HSE06 predicts that In2Ga3P3Bi2 [#160] has a volume per atom of 27 Å³/atom.